DFT results

Compound & Symmetry & Theory & Formation energy [eV per atom] \\
\hline
Ce3N4 & R-3m & r²SCAN & -1.58 \\
SrHgAl2Br8 & R-3 & r²SCAN+rVV10 & -1.39 \\
boralsilite (Al16Si2B6O37) & - & r²SCAN & -3.13 \\
Ag5Al & No. 10 & r²SCAN & -0.02 \\